Computed values

1. V_O near the a-ZrO2/a-Al2O3 interface, at a depth of 5.6 Å in amorphous ZrO2 from interface 2, 3-fold coordinated by Zr: HISS (remark: one site in one model; a nearby site is lower; a lower state of another sort isn't counted; the defect moves or rebonds away from this site; includes a wider rearrangement of the stack; not converged with the cell's size; a lower structure may be missing; the same calculation in HSE06 missed its lab check) effective correlation energy U_eff at charge state +1 0.77 eV
2. hafnium nitride (HfN) (space group Fm-3m), Cl randomly substituted for N, 12.0 defects per 100 lattice sites, i.e. 24% of the N sublattice, static lattice, directionally averaged: r2SCAN + Kubo-Greenwood on PBEsol geometries (remark: not checked against measurements; over 15% unsure, as the sampled cells differ; the lattice partly rebuilt itself on relaxing; a cell changed shape, which a film might not allow; not fully relaxed) ρ0 113 micro-ohm cm, specific residual resistivity of the defects ρ0/c 9.4 μΩ cm per % of sites
3. platinum(II,IV) oxide (Pt3O4) (space group Pm-3n): RPBE//rev-vdW-DF2 (remark: not checked against measurements; open d shells are described poorly without a U) Gibbs free energy of formation at 200 °C from solid Pt and O2 gas at 1 bar (harmonic approximation) -0.023 eV/atom, Gibbs free energy of formation at 300 °C from solid Pt and O2 gas at 1 bar (harmonic approximation) 0.031 eV/atom, Gibbs free energy of formation at 400 °C from solid Pt and O2 gas at 1 bar (harmonic approximation) 0.083 eV/atom
4. InH2(PH3) → InH(PH3) + H (gas phase): B2GP-PLYP-D3(BJ)//ωB97X-D3(BJ) (remark: not checked against measurements) bond cleavage energy at 0 K 1.45 eV
5. Sc-doped wurtzite GaN with Sc on 8.33% of cation sites, (0001) thin film under -3% biaxial strain, one quasirandom Ga44Sc4N48 supercell: DFT (PBEsol) (remark: not checked against measurements) lattice parameter a 3.114 angstrom, c-axis lattice constant 5.293 angstrom
6. 2H-tungsten disulfide, nickel on the tungsten site: G0W0@r2SCAN + r2SCAN+rVV10 relaxation energies (remark: less sure for a partly filled d or f shell; a lower state may be missing; not converged with the cell's size; not checked against measurements) transition level ε(0/-1) measured from the VBM 0.63 eV
7. a Ge dangling bond (backed by three Ge) near the interface of SiO2 on Ge(001), 0.7 Å into the Ge from interface 1, total charge +1, reaction: Ge-H + H on an anion → bare Ge + H2: HSE06 + transition-state theory with a kT/h prefactor (remark: one path at one site in one model; not checked against measurements) log10 kr (s⁻¹, ZPE-corrected, T = 125 °C) 9.1, log10 kr (s⁻¹, ZPE-corrected, T = 400 °C) 10.9
8. P21/c polymorph of ZrO2 with an overall cation-site Y occupancy of 6.25%, a compensating O-site vacancy fraction of 1.56% and the dopants ordered to fill contiguous cation planes one at a time, perpendicular to the polar polymorph's c axis, Zr30Y2O63 periodic cell, no epitaxial constraint, relaxed lattice: r2SCAN meta-GGA (remark: not checked against measurements) E − E_Pca2_1 -41.8 meV per formula unit
9. the aqueous cleavage of the Ge-Si bond of GeH(OH)2-SiH3 (a cluster model of SiGe) by HF, 3 further explicit waters, etchant at 1 mol/L, associative path: LC-ωPBE-D3(BJ)/SMD//B3LYP-D4 (remark: this method missed its lab check; in ωB97M-V/SMD it lies below a neighboring minimum, so is no barrier from that side) relative Gibbs free energy of TS1 (Ge-F bond forming and 2 H transfers, 25 °C, separated reactants set to zero) 47.8 kJ mol⁻¹, free energy at 25 °C of the third activated complex (2 hydrogen transfers) with the separated reactants taken as zero 157.9 kJ mol⁻¹
10. unpassivated, adsorbate-free Si(001) surface, 2×1, reaction Si2H6(g) → SiH3* + SiH3* (dissociative adsorption; the two halves go to the two atoms of one dimer) at whichever two nearby dimer atoms give the lowest path (bare Si and bare Si), surface supercell of 2.36 nm²: r2SCAN+rVV10 d_Si–Si in the final state (FS), shorter of two bonds formed 2.34 angstrom, newly formed Si–Si bond length in the product (longer of two) 2.35 angstrom
11. phosphosilicate glass with one P to eight Si (modelled as Si32P4O74), one CH4 molecule, at one cell's bottleneck, in a ring of 7 Si, 2 P and 9 O atoms, centred 1.8 Å from the nearest atom of the undisturbed glass, closest contact H to O 2.02 Å: r2SCAN on r2SCAN+rVV10 geometries (remark: not checked against measurements; the glass is a bond-switching model) gas permeation barrier, taken as the maximum insertion energy along the easiest path through the glass with respect to the free gas 1.95 eV, diffusion barrier (highest point on the lowest-barrier path through the glass, relative to the lowest-energy site) 1.99 eV
12. clean W(110) surface, reaction C4H7O* + H2O → butanal + OH* at a full inhibitor layer of butanal (bound by butanal → C4H7O* + ½ H2; 4.0 per nm²), 1.48 nm² periodic slab, gas held at 10 Pa: transition-state theory on optB88-vdW//r2SCAN+rVV10 (remark: r2SCAN+rVV10 missed its lab check on layers' densities and losses; a higher saddle may lie on the way; other bonds change too; the loss may only thin the layer) lg(r_net / s⁻¹) per site, competing pathways excluded, T = 150 °C -8.7, lg(r_net / s⁻¹) per site, competing pathways excluded, T = 250 °C -7.0, lg(r_net / s⁻¹) per site, competing pathways excluded, T = 350 °C -5.8, lg(r_net / s⁻¹) per site, competing pathways excluded, T = 450 °C -4.9
13. NH2/NH-terminated amorphous Si3N4 (4.3 NH2/nm², 4.3 NH/nm²), reaction SiH2I2 → SiH2I* + I*, 1.16 nm² periodic slab, gas held at 10 Pa: transition-state theory on optB88-vdW//r2SCAN+rVV10 (remark: r2SCAN+rVV10 missed its lab check on sticking probabilities; its edge-sharing tetrahedra may be unusually reactive; one patch of a glass that a learned potential made; the adsorbed molecule has a nearly broken bond; the slab has a lower form; with estimated vibrations) log10 of the forward rate constant from the adsorbed state (s⁻¹) at 250 °C 3.1
14. monoclinic hafnia, nickel on the hafnium site, spin magnetic moments of 1 and 2 μB in charge states +1 and 0, respectively: DD-r2SCAN (remark: the same atoms are lower as another defect; the spin is unsure) transition level ε(+1/0) measured from the VBM 0.79 eV, transition level ε(+1/0) measured down from the CBM 5.79 eV
15. H interstitial in amorphous Ga-Zn-O (Ga:Zn = 1:1): HISS (remark: a learned potential made the glass; leaves out levels buried in the valence band) std. dev. over sites of the occupied H KS level, charge -1 0.28 eV
16. BF2(ads) → BF(ads) + F(ads) on the Rh(111) surface: rev-vdW-DF2 (remark: this method missed its lab check) Ea from the adsorbed reactant 0.91 eV